Computed values

compound	system	functional	remark	IAO partial charge on O in the ground state [e]
HfO2/SiO2 (La-doped) on Si(001)	O atom (bonded to 2 Si at 1.61 to 1.62 Å with an angle of 130°; 1.3 Å into the amorphous SiO2 from the SiO2/HfO2 interface nearest the channel's upper face) in a stack	HSE06	one small model of the interface	-0.90
SiO2 on Si(001) under 1.5% biaxial compression	O atom (bonded to 2 Si at 1.61 to 1.70 Å with an angle of 117°; 3.3 Å from the defect's centre; 0.5 Å into the Si from the interface) at a Si dangling bond (backed by three Si, a model of the Pb1 centre) (charge +1; 1.4 Å into the Si from the interface) in a stack	HSE06	one small model of the interface	-0.88